DFT results

[PET-MAD-S 1.6 (machine-learned potential)] Ti2 W3 (No. 12): shear modulus (VRH average) = 70.09 GPa, Young's modulus (Voigt–Reuss–Hill average) = 187.4 GPa
[MACE-MPA-0 (machine-learned potential)] Al4P3Sb (Amm2), on the lattice of Al4P3As: shear modulus (VRH average) = 37.67 GPa, Young's modulus (Voigt–Reuss–Hill average) = 101.5 GPa, Hill-averaged Poisson ratio = 0.347, polycrystalline longitudinal sound velocity = 7.146 km/s, transverse elastic wave velocity in the polycrystal = 3.459 km/s, Debye temperature (elastic) = 417.8 K
[MACE-MPA-0 (machine-learned potential)] As1 Ni2 Si1 (No. 31): shear modulus (VRH average) = 57.93 GPa, Young's modulus (Voigt–Reuss–Hill average) = 154.0 GPa
[GFN1-xTB (tight binding)] Ge1 Sn1 (No. 194): shear modulus (VRH average) = 36.10 GPa, Young's modulus (Voigt–Reuss–Hill average) = 96.48 GPa, total energy per atom referenced to the wurtzite (B4) structure = -167.6 meV atom⁻¹, Hill-averaged Poisson ratio = 0.336, polycrystalline longitudinal sound velocity = 4.438 km/s, transverse elastic wave velocity in the polycrystal = 2.205 km/s
[PET-OMat-S (machine-learned potential)] zinc-blende InP (F-43m): shear modulus (VRH average) = 30.76 GPa, Young's modulus (Voigt–Reuss–Hill average) = 78.45 GPa, total energy per atom referenced to the wurtzite (B4) structure = -2.23 meV atom⁻¹; vs measured: shear modulus 33 GPa, Young's modulus 93.8 GPa (zincblende, isotropic polycrystal average)
[PET-OMat-S+D3(BJ) (machine-learned potential)] Cl8 In1 Ta1 (No. 3): shear modulus (VRH average) = 5.26 GPa, Young's modulus (Voigt–Reuss–Hill average) = 13.24 GPa, Hill-averaged Poisson ratio = 0.257
[PBEsol] antifluorite beryllium carbide: shear modulus (VRH average) = 237.0 GPa, Young's modulus (Voigt–Reuss–Hill average) = 513.9 GPa, elastic constant C11 = 580.4 GPa, elastic constant C12 = 18.71 GPa, elastic constant C44 = 211.6 GPa; vs measured: Young's modulus 314.4 GPa (CaF2 type)
[PET-OMat-S (machine-learned potential)] C4 In4 Th1 (No. 87): shear modulus (VRH average) = 40.69 GPa, Young's modulus (Voigt–Reuss–Hill average) = 108.7 GPa, elastic constant C11 = 180.1 GPa, elastic constant C12 = 108.2 GPa, elastic constant C13 = 37.03 GPa, elastic constant C33 = 266.8 GPa
[PET-OMat-S (machine-learned potential)] Ga1 Nb1 Ni2 (No. 123): shear modulus (VRH average) = 69.93 GPa, Young's modulus (Voigt–Reuss–Hill average) = 184.9 GPa, elastic constant C11 = 236.0 GPa, elastic constant C12 = 143.5 GPa, elastic constant C13 = 144.7 GPa, elastic constant C33 = 219.9 GPa
[PET-OMat-S (machine-learned potential)] As3 Ga2 In2 Sb1 (No. 6): shear modulus (VRH average) = 27.53 GPa, Young's modulus (Voigt–Reuss–Hill average) = 69.55 GPa, Hill-averaged Poisson ratio = 0.263, estimated Vickers hardness (empirical correlation) = 4.157 GPa, polycrystalline longitudinal sound velocity = 4.033 km/s, transverse elastic wave velocity in the polycrystal = 2.286 km/s
[LDA] Cl6 Te1 Tl2 (No. 225): shear modulus (VRH average) = 10.90 GPa, Young's modulus (Voigt–Reuss–Hill average) = 29.04 GPa, elastic constant C11 = 40.70 GPa, elastic constant C12 = 22.95 GPa, elastic constant C44 = 12.50 GPa
[PBE] ZrO2 (P42/nmc): shear modulus (VRH average) = 50.73 GPa, Young's modulus (Voigt–Reuss–Hill average) = 138.1 GPa, elastic constant C11 = 337.6 GPa, elastic constant C12 = 210.2 GPa, elastic constant C13 = 52.89 GPa; vs measured: Young's modulus 200 GPa (tetragonal, ceramic); ZrO2 (monoclinic, P21/c): shear modulus 97 GPa (polycrystal, extrapolated to zero porosity)